{"compound": "H2O_ads + O_ads → 2 OH_ads on the (10-11) surface of ruthenium", "method": "optB88-vdW//rev-vdW-DF2", "remark": "the same calculation in rev-vdW-DF2 missed its lab check", "activation barrier from the separately adsorbed reactants [eV]": 0.35}
{"compound": "surface reaction NH3* + F* ⟶ NH2* + HF* on the Mo(111) slab", "method": "r²SCAN+rVV10//rev-vdW-DF2", "remark": "the same calculation in rev-vdW-DF2 missed its lab check; a lower minimum lies just before the saddle", "activation barrier from the separately adsorbed reactants [eV]": 0.87}